{"formula": "Gd-doped wurtzite Ga0.75Sc0.25N with Gd on 8.33% of cation sites", "case": "zero stress, one Ga32Sc12Gd4N48 special quasirandom structure (SQS), single-domain", "xc": "DFT (r2SCAN)", "remark": "the same calculation in r2SCAN+rVV10 missed its lab check", "piezoelectric strain constant d33 [pm/V]": 12.9, "piezoelectric strain constant d31 [pm/V]": -5.0, "piezoelectric strain constant d15 [pm/V]": -3.7, "thin-film piezoelectric coefficient d33,f along c, substrate-clamped [pm/V]": 7.78}
{"formula": "polar o-ZrO2 with 6.25% of the cations replaced by Pr and 1.56% of the O sites left vacant as compensation", "case": "fully relaxed, one Zr30Pr2O63 special quasirandom structure (SQS), single-domain, x_1 along the long axis and x_3 along P, with P referenced to fluorite", "xc": "hybrid DFT (HSE06)", "remark": "not checked against measurements", "piezoelectric strain constant d33 [pm/V]": -1.8, "piezoelectric strain constant d31 [pm/V]": -4.4, "piezoelectric strain constant d32 [pm/V]": -2.8, "piezoelectric strain constant d15 [pm/V]": -5.4, "piezoelectric strain constant d24 [pm/V]": 7.2, "thin-film piezoelectric coefficient d33,f along c, substrate-clamped [pm/V]": -3.90}
{"formula": "wurtzite AlN alloyed with Sc at 33.3% of cation sites, with Sc filling contiguous (0001) planes in turn", "case": "Al32Sc16N48 supercell, cell relaxed to zero stress, no domain walls", "xc": "r2SCAN+rVV10", "piezoelectric strain constant d33 [pm/V]": 9.6, "piezoelectric strain constant d31 [pm/V]": -4.0, "piezoelectric strain constant d15 [pm/V]": -5.6, "thin-film piezoelectric coefficient d33,f along c, substrate-clamped [pm/V]": 5.95}
{"formula": "polar orthorhombic (space group No. 29) Hf0.5Zr0.5O2 co-substituted with Al (6.25% of cation sites) and Gd (6.25% of cation sites) plus compensating O-site vacancies (3.12% of O sites)", "case": "fully relaxed, one Hf14Zr14Al2Gd2O62 special quasirandom structure (SQS), single-domain, x_1 along the long axis and x_3 along P, with P referenced to fluorite", "xc": "DFT (LDA)", "remark": "not checked against measurements; uncertain, as one strain is very soft; functionals disagree widely", "piezoelectric strain constant d33 [pm/V]": -16.5}
{"formula": "Sc,Nb-codoped polar orthorhombic ZrO2 (Pca2₁) with 12.5% Sc and 12.5% Nb on the cation sites", "case": "fully relaxed, one Zr24Sc4Nb4O64 special quasirandom structure (SQS), single-domain, x_1 along the long axis and x_3 along P, with P referenced to fluorite", "xc": "r2SCAN+rVV10", "remark": "not checked against measurements", "piezoelectric strain constant d33 [pm/V]": -2.4, "piezoelectric strain constant d31 [pm/V]": -4.8, "piezoelectric strain constant d32 [pm/V]": -3.3, "piezoelectric strain constant d15 [pm/V]": -4.4, "piezoelectric strain constant d24 [pm/V]": 9.1, "thin-film piezoelectric coefficient d33,f along c, substrate-clamped [pm/V]": -4.71}
{"formula": "lanthanum-doped wurtzite Zn0.67Mg0.33O (12.5% of the cation sites) with 6.25% compensating cation vacancies", "case": "zero stress, one Zn23Mg16La6O48 special quasirandom structure (SQS), single-domain", "xc": "hybrid DFT (HSE06)", "remark": "the same calculation in r2SCAN+rVV10 missed its lab check", "piezoelectric strain constant d33 [pm/V]": 12.9, "piezoelectric strain constant d31 [pm/V]": -5.7, "piezoelectric strain constant d15 [pm/V]": -8.6, "thin-film piezoelectric coefficient d33,f along c, substrate-clamped [pm/V]": 7.59}
{"formula": "GaN (wurtzite), Mg content 16.7% and Si content 16.7% of cation sites", "case": "zero stress, one Ga32Mg8Si8N48 special quasirandom structure (SQS), single-domain", "xc": "DFT (LDA)", "remark": "the same calculation in r2SCAN+rVV10 missed its lab check", "piezoelectric strain constant d33 [pm/V]": 3.7, "piezoelectric strain constant d31 [pm/V]": -1.8, "piezoelectric strain constant d15 [pm/V]": -3.6, "thin-film piezoelectric coefficient d33,f along c, substrate-clamped [pm/V]": 2.69}
{"formula": "La,Ta-codoped polar orthorhombic ZrO2 (Pca2₁) with 12.5% La and 12.5% Ta on the cation sites", "case": "fully relaxed, one Zr24La4Ta4O64 special quasirandom structure (SQS), single-domain, x_1 along the long axis and x_3 along P, with P referenced to fluorite", "xc": "DFT (r2SCAN)", "remark": "not checked against measurements; the polar phase is strongly distorted; uncertain, as one strain is very soft; functionals disagree widely", "piezoelectric strain constant d33 [pm/V]": -10.9}
{"formula": "polar o-HfO2 with 6.25% of the cations replaced by Al and 1.56% of the O sites left vacant as compensation", "case": "fully relaxed, one Hf30Al2O63 special quasirandom structure (SQS), single-domain, x_1 along the long axis and x_3 along P, with P referenced to fluorite", "xc": "r2SCAN+rVV10", "remark": "not checked against measurements", "piezoelectric strain constant d33 [pm/V]": -2.3, "piezoelectric strain constant d31 [pm/V]": -5.6, "piezoelectric strain constant d32 [pm/V]": -1.8, "piezoelectric strain constant d15 [pm/V]": -7.2, "piezoelectric strain constant d24 [pm/V]": 11.7, "thin-film piezoelectric coefficient d33,f along c, substrate-clamped [pm/V]": -4.12}
{"formula": "Pca2₁ HfO2 with 6.25% Al on cation sites and compensating vacancies on 1.56% of O sites, dopants filling adjacent cation planes perpendicular to the b axis in turn", "case": "fully relaxed (zero stress), Hf30Al2O63 supercell, single ferroelectric domain, Voigt axes 1 ∥ long lattice vector and 3 ∥ P counted from fluorite", "xc": "DFT (r2SCAN)", "remark": "not checked against measurements", "piezoelectric strain constant d33 [pm/V]": -2.6, "piezoelectric strain constant d31 [pm/V]": -8.0, "piezoelectric strain constant d32 [pm/V]": -0.7, "piezoelectric strain constant d15 [pm/V]": -6.7, "piezoelectric strain constant d24 [pm/V]": 7.2, "thin-film piezoelectric coefficient d33,f along c, substrate-clamped [pm/V]": -4.27}
{"formula": "polar orthorhombic (Pca21) Hf0.5Zr0.5O2 with Y on 6.25% of the cation sites, Ge on 3.12% of the cation sites and compensating vacancies on 1.56% of the O sites", "case": "stress-free, one quasi-random Zr15Hf14Y2GeO63 cell, single domain, axis 1 the long one and 3 along the polarization as counted from fluorite", "xc": "r2SCAN+rVV10", "remark": "not checked against measurements; functionals disagree widely", "piezoelectric strain constant d33 [pm/V]": -1.6, "thin-film piezoelectric coefficient d33,f along c, substrate-clamped [pm/V]": -3.06}
{"formula": "Nd-doped wurtzite AlN with Nd on 16.7% of cation sites", "case": "zero stress, one Al40Nd8N48 special quasirandom structure (SQS), single-domain", "xc": "DFT (LDA)", "remark": "the same calculation in r2SCAN+rVV10 missed its lab check", "piezoelectric strain constant d33 [pm/V]": 7.9, "piezoelectric strain constant d31 [pm/V]": -3.7, "piezoelectric strain constant d15 [pm/V]": -6.5, "thin-film piezoelectric coefficient d33,f along c, substrate-clamped [pm/V]": 5.07}
{"formula": "Sc-doped wurtzite AlN with Sc on 41.7% of cation sites", "case": "zero stress, one Al28Sc20N48 special quasirandom structure (SQS), single-domain", "xc": "DFT (PBEsol)", "remark": "uncertain, as one strain is very soft; functionals disagree widely", "piezoelectric strain constant d33 [pm/V]": 67.1}
{"formula": "ZnO (wurtzite), Li content 8.33% and Al content 8.33% of cation sites", "case": "zero stress, one Zn40Li4Al4O48 special quasirandom structure (SQS), single-domain", "xc": "DFT (LDA)", "remark": "the same calculation in r2SCAN+rVV10 missed its lab check", "piezoelectric strain constant d33 [pm/V]": 12.5, "piezoelectric strain constant d31 [pm/V]": -6.1, "piezoelectric strain constant d15 [pm/V]": -13.1, "thin-film piezoelectric coefficient d33,f along c, substrate-clamped [pm/V]": 6.17}
{"formula": "polar orthorhombic (Pca21) ZrO2 with Sr on 6.25% of the cation sites and Mo on 6.25% of the cation sites", "case": "stress-free, one quasi-random Zr28Sr2Mo2O64 cell, single domain, axis 1 the long one and 3 along the polarization as counted from fluorite", "xc": "DFT (LDA)", "remark": "not checked against measurements; uncertain, as one strain is very soft; functionals disagree widely", "piezoelectric strain constant d33 [pm/V]": -5.5}
{"formula": "polar orthorhombic (Pca21) ZrO2 with Si on 6.25% of the cation sites and uncompensated vacancies on 1.56% of the O sites", "case": "stress-free, one quasi-random Zr30Si2O63 cell, single domain, axis 1 the long one and 3 along the polarization as counted from fluorite", "xc": "DFT (PBEsol)", "remark": "not checked against measurements", "piezoelectric strain constant d33 [pm/V]": -3.0, "piezoelectric strain constant d31 [pm/V]": -2.7, "piezoelectric strain constant d32 [pm/V]": -1.8, "piezoelectric strain constant d15 [pm/V]": -3.9, "piezoelectric strain constant d24 [pm/V]": 12.0, "thin-film piezoelectric coefficient d33,f along c, substrate-clamped [pm/V]": -4.40}
{"formula": "GaN (wurtzite), Sr content 4.17% and Ti content 4.17% of cation sites", "case": "zero stress, one Ga44Sr2Ti2N48 special quasirandom structure (SQS), single-domain", "xc": "DFT (LDA)", "remark": "the same calculation in r2SCAN+rVV10 missed its lab check", "piezoelectric strain constant d33 [pm/V]": 3.5, "piezoelectric strain constant d31 [pm/V]": -1.7, "piezoelectric strain constant d15 [pm/V]": -3.8, "thin-film piezoelectric coefficient d33,f along c, substrate-clamped [pm/V]": 2.48}
{"formula": "polar o-ZrO2 with 9.38% of the cations replaced by Mg and 4.69% of the O sites left vacant as compensation", "case": "fully relaxed, one Zr29Mg3O61 special quasirandom structure (SQS), single-domain, x_1 along the long axis and x_3 along P, with P referenced to fluorite", "xc": "DFT (r2SCAN)", "remark": "not checked against measurements; a more distorted form of the stress-free polar phase is lower; functionals disagree widely", "piezoelectric strain constant d33 [pm/V]": -0.3, "thin-film piezoelectric coefficient d33,f along c, substrate-clamped [pm/V]": -1.09}
{"formula": "o-ZrO2 (Pca2₁, polar)", "case": "stress-free, single domain, axis 1 the long one and 3 along the polarization as counted from fluorite", "xc": "DFT (PBEsol)", "remark": "not checked against measurements", "piezoelectric strain constant d33 [pm/V]": -2.5, "piezoelectric strain constant d31 [pm/V]": -2.3, "piezoelectric strain constant d32 [pm/V]": -3.1, "piezoelectric strain constant d15 [pm/V]": -3.1, "piezoelectric strain constant d24 [pm/V]": 9.5, "thin-film piezoelectric coefficient d33,f along c, substrate-clamped [pm/V]": -4.29}
{"formula": "HfO2 (polar orthorhombic, No. 29) doped with Sc on 3.12% of cation sites and F on 1.56% of anion sites", "case": "fully relaxed, one Hf31ScO63F special quasirandom structure (SQS), single-domain, x_1 along the long axis and x_3 along P, with P referenced to fluorite", "xc": "DFT (r2SCAN)", "remark": "not checked against measurements", "piezoelectric strain constant d33 [pm/V]": -1.5, "piezoelectric strain constant d31 [pm/V]": -3.6, "piezoelectric strain constant d32 [pm/V]": -1.7, "piezoelectric strain constant d15 [pm/V]": -3.2, "piezoelectric strain constant d24 [pm/V]": 6.3, "thin-film piezoelectric coefficient d33,f along c, substrate-clamped [pm/V]": -3.00}
{"formula": "polar o-Hf0.5Zr0.5O2 with 6.25% of the cations replaced by Gd and 1.56% of the O sites left vacant as compensation", "case": "fully relaxed, one Hf15Zr15Gd2O63 special quasirandom structure (SQS), single-domain, x_1 along the long axis and x_3 along P, with P referenced to fluorite", "xc": "hybrid DFT (HSE06)", "remark": "not checked against measurements", "piezoelectric strain constant d33 [pm/V]": -1.7, "piezoelectric strain constant d31 [pm/V]": -3.5, "piezoelectric strain constant d32 [pm/V]": -2.2, "piezoelectric strain constant d15 [pm/V]": -3.8, "piezoelectric strain constant d24 [pm/V]": 6.4, "thin-film piezoelectric coefficient d33,f along c, substrate-clamped [pm/V]": -3.31}
{"formula": "polar o-HfO2 with 6.25% of the cations replaced by La and 1.56% of the O sites left vacant as compensation", "case": "fully relaxed, one Hf30La2O63 special quasirandom structure (SQS), single-domain, x_1 along the long axis and x_3 along P, with P referenced to fluorite", "xc": "hybrid DFT (HSE06)", "remark": "not checked against measurements", "piezoelectric strain constant d33 [pm/V]": -1.9, "piezoelectric strain constant d31 [pm/V]": -4.7, "piezoelectric strain constant d32 [pm/V]": -1.8, "piezoelectric strain constant d15 [pm/V]": -5.5, "piezoelectric strain constant d24 [pm/V]": 5.0, "thin-film piezoelectric coefficient d33,f along c, substrate-clamped [pm/V]": -3.62}
{"formula": "AlN (wurtzite), Li content 4.17% and Si content 8.33% of cation sites", "case": "zero stress, one Al42Si4Li2N48 special quasirandom structure (SQS), single-domain", "xc": "DFT (PBEsol)", "remark": "the same calculation in r2SCAN+rVV10 missed its lab check", "piezoelectric strain constant d33 [pm/V]": 6.1, "piezoelectric strain constant d31 [pm/V]": -2.5, "piezoelectric strain constant d15 [pm/V]": -3.0, "thin-film piezoelectric coefficient d33,f along c, substrate-clamped [pm/V]": 4.56}
{"formula": "polar o-ZrO2 with 6.25% of the cations replaced by In and 1.56% of the O sites left vacant as compensation", "case": "fully relaxed, one Zr30In2O63 special quasirandom structure (SQS), single-domain, x_1 along the long axis and x_3 along P, with P referenced to fluorite", "xc": "DFT (LDA)", "remark": "not checked against measurements", "piezoelectric strain constant d33 [pm/V]": -2.8, "piezoelectric strain constant d31 [pm/V]": -0.5, "piezoelectric strain constant d32 [pm/V]": -2.6, "piezoelectric strain constant d15 [pm/V]": -0.9, "piezoelectric strain constant d24 [pm/V]": 9.3, "thin-film piezoelectric coefficient d33,f along c, substrate-clamped [pm/V]": -3.92}
{"formula": "wurtzite AlN with Li on 8.33% of the cation sites and Ta on 8.33% of the cation sites", "case": "stress-free, one quasi-random Al40Li4Ta4N48 cell, single domain", "xc": "DFT (r2SCAN)", "remark": "the same calculation in r2SCAN+rVV10 missed its lab check", "piezoelectric strain constant d33 [pm/V]": 11.8, "piezoelectric strain constant d31 [pm/V]": -3.9, "piezoelectric strain constant d15 [pm/V]": -2.2, "thin-film piezoelectric coefficient d33,f along c, substrate-clamped [pm/V]": 8.39}
{"formula": "polar o-Hf0.25Zr0.75O2 with 12.5% of the cations replaced by Gd and 3.12% of the O sites left vacant as compensation", "case": "fully relaxed, one Zr21Hf7Gd4O62 special quasirandom structure (SQS), single-domain, x_1 along the long axis and x_3 along P, with P referenced to fluorite", "xc": "r2SCAN+rVV10", "remark": "not checked against measurements; the polar phase is strongly distorted; a more distorted form of the stress-free polar phase is lower; uncertain, as one strain is very soft; linear only in small strains; functionals disagree widely", "piezoelectric strain constant d33 [pm/V]": -1.7}
{"formula": "wurtzite ZnO with Na on 4.17% of the cation sites and In on 4.17% of the cation sites", "case": "stress-free, one quasi-random Zn44Na2In2O48 cell, single domain", "xc": "DFT (LDA)", "remark": "the same calculation in r2SCAN+rVV10 missed its lab check", "piezoelectric strain constant d33 [pm/V]": 14.1, "piezoelectric strain constant d31 [pm/V]": -6.9, "piezoelectric strain constant d15 [pm/V]": -14.7, "thin-film piezoelectric coefficient d33,f along c, substrate-clamped [pm/V]": 6.55}
{"formula": "Lu-doped wurtzite Al0.83Sc0.17N with Lu on 8.33% of cation sites", "case": "zero stress, one Al36Sc8Lu4N48 special quasirandom structure (SQS), single-domain", "xc": "DFT (r2SCAN)", "remark": "the same calculation in r2SCAN+rVV10 missed its lab check", "piezoelectric strain constant d33 [pm/V]": 13.5, "piezoelectric strain constant d31 [pm/V]": -5.1, "piezoelectric strain constant d15 [pm/V]": -2.6, "thin-film piezoelectric coefficient d33,f along c, substrate-clamped [pm/V]": 8.34}
{"formula": "wurtzite GaN with Sr on 12.5% of the cation sites and Hf on 12.5% of the cation sites", "case": "stress-free, one quasi-random Ga36Sr6Hf6N48 cell, single domain", "xc": "DFT (LDA)", "remark": "the same calculation in r2SCAN+rVV10 missed its lab check", "piezoelectric strain constant d33 [pm/V]": 6.5, "piezoelectric strain constant d31 [pm/V]": -3.1, "piezoelectric strain constant d15 [pm/V]": -4.9, "thin-film piezoelectric coefficient d33,f along c, substrate-clamped [pm/V]": 3.89}
{"formula": "polar orthorhombic (Pca21) Hf0.5Zr0.5O2 with Al on 12.5% of the cation sites, Ce on 6.25% of the cation sites and compensating vacancies on 3.12% of the O sites", "case": "stress-free, one quasi-random Hf13Zr13Al4Ce2O62 cell, single domain, axis 1 the long one and 3 along the polarization as counted from fluorite", "xc": "DFT (LDA)", "remark": "not checked against measurements; uncertain, as one strain is very soft", "piezoelectric strain constant d33 [pm/V]": -5.1, "piezoelectric strain constant d31 [pm/V]": 2.8, "piezoelectric strain constant d32 [pm/V]": -5.9, "piezoelectric strain constant d15 [pm/V]": 1.7, "piezoelectric strain constant d24 [pm/V]": 12.4}
{"formula": "Y-doped wurtzite AlN with Y on 50% of cation sites", "case": "zero stress, one Al24Y24N48 special quasirandom structure (SQS), single-domain", "xc": "DFT (LDA)", "remark": "the same calculation in r2SCAN+rVV10 missed its lab check", "piezoelectric strain constant d33 [pm/V]": 38.3, "piezoelectric strain constant d31 [pm/V]": -15.2, "piezoelectric strain constant d15 [pm/V]": -3.8, "thin-film piezoelectric coefficient d33,f along c, substrate-clamped [pm/V]": 16.97}
{"formula": "polar orthorhombic (space group No. 29) Hf0.5Zr0.5O2 co-substituted with Y (6.25% of cation sites) and Gd (6.25% of cation sites) plus compensating O-site vacancies (3.12% of O sites)", "case": "fully relaxed, one Hf14Zr14Y2Gd2O62 special quasirandom structure (SQS), single-domain, x_1 along the long axis and x_3 along P, with P referenced to fluorite", "xc": "DFT (LDA)", "remark": "not checked against measurements", "piezoelectric strain constant d33 [pm/V]": -2.1, "piezoelectric strain constant d31 [pm/V]": 4.1, "piezoelectric strain constant d32 [pm/V]": -3.8, "piezoelectric strain constant d15 [pm/V]": 4.6, "piezoelectric strain constant d24 [pm/V]": 13.5, "thin-film piezoelectric coefficient d33,f along c, substrate-clamped [pm/V]": -2.12}